DFT results

Formula  Functional  Remark  Activation barrier relative to the adsorbed reactant [eV]  Ea,app (from the gas-phase reactant) [eV]
the reaction CH3CH(CH3)OH* → CH3C(CH3)OH* + H* on Rh(111)  r²SCAN+rVV10//rev-vdW-DF2  the same calculation in rev-vdW-DF2 missed its lab check; the slab's lower magnetic state isn't used  0.76  -0.27